Compound  Symmetry  System  Theory  Result
SrCaS$_2$O$_8$  R-3  under uniaxial strain of +1.6% in the [0001] direction  r2SCAN  hole effective mass (harmonic mean over directions) 2.695 m0; energy difference ΔE with respect to the unstrained lattice 0.306 meV per atom; applied uniaxial stress (σ > 0 for tension) 0.741 GPa
Nb$_2$Pt$_3$S$_6$Se$_4$  P3m1  -  r2SCAN+D3(BJ)  V/N 20.2 Å³ per atom
RbIBr6  R-3m  on the lattice of RbICl6  r2SCAN  median energy of optical transitions 1.362 eV
MoMnAs  P4/nmm  +3% uniaxial strain along [100]  PBEsol  density of states within about 0.4 eV of the Fermi energy 0.731 states/eV per atom; largest atomic spin magnetic moment 2.887 μB; energy difference ΔE with respect to the unstrained lattice 1.927 meV per atom; applied uniaxial stress (σ > 0 for tension) 1.528 GPa